We ran ωB97X-D3(BJ) on the product complex of the gas-phase silylation MoI4 + Si2H6 → Mo(SiH3)I3 + SiH3I (triplet) and found that its d(Mo–I) for the bond broken by the reaction is 2.98 Å, its Mayer bond order of the Mo–I bond broken in the reaction is 0.35, its length of the Si-Si bond cleaved in the reaction is 6.19 Å, its MBO(Si–Si), bond broken by the reaction is 0.00, its Mo-Si internuclear distance for the bond formed in going from reactants to products is 2.48 Å and its MBO of the Mo–Si bond that forms in the reaction is 0.94.